EAM (force field) predicts that monoclinic Co₅Ni₂ (C2/m, No. 12) (remark: without LO-TO splitting) has a highest zone-center phonon of 298 cm⁻¹.